Simulation summary

Q: What does rev-vdW-DF2 give for *MoF6 → *MoF5 + *F on Mo(110) predosed with hydrogen to 10.7 atoms nm⁻² (surface cell area 1.12 nm²) (remark: this method missed its lab check on clean surfaces' barriers; a bond is so stretched that an adsorbate may be little more than its pieces; an adsorbed state may be short-lived; a ligand has nearly left the adsorbed molecule; the barrier may be too low, as DFT didn't follow the whole path; no saddle was found on the path)?
A: The barrier along the proposed path, relative to the adsorbed reactant is 0.01 eV.